{"compound": "silicon (100)-(2×1) surface whose dimers each carry one NH2 and one H, with NH2 always on the same side of the row", "system": "etch step (*Si)2(*SiH)Si(NH2) + HF(g) → (*Si)2(*SiH)SiF + NH3(g) (HF replacing NH2), 1.18 nm² cell", "method": "r2SCAN+rVV10", "remark": "its k-points omit Γ, so the gap may be too wide", "calculated band gap of the thin slab before the reaction step, including surface states [eV]": 1.52, "calculated post-step slab gap (thin slab, incl. surface states, free of gaseous products) [eV]": 1.54}
{"compound": "amorphous SiO2 with 1.4 × 10¹⁴ free OH groups/cm²", "system": "etch step (*O)SiF3 + HF(g) → *OH + SiF4(g) (HF breaking the last Si-O back bond, with a neighbouring group of the surface as the proton's relay; once the site has reacted with 2 HF), at the Si that starts bonded to F at 1.56, F at 1.57, F at 1.58 and O at 1.59 Å, whose 1.59 Å bond breaks, 1.45 nm² cell", "method": "HSE06-D3(BJ)//r2SCAN+rVV10", "remark": "one patch of a glass that a learned potential made; one site of one small amorphous model; the surface is metastable, as it has a lower form", "calculated band gap of the thin slab before the reaction step, including surface states [eV]": 7.06, "slab valence band maximum (VBM) including surface states, relative to vacuum, before reaction [eV]": -9.25, "position of the slab's lowest empty level prior to reaction, with the vacuum level set to zero [eV]": -2.19, "calculated post-step slab gap (thin slab, incl. surface states, free of gaseous products) [eV]": 6.98, "E_HOMO − E_vac of the slab (after the step, any gaseous product desorbed) [eV]": -8.57, "E_LUMO of the reacted slab (E_vac = 0, any gas product removed) [eV]": -1.58}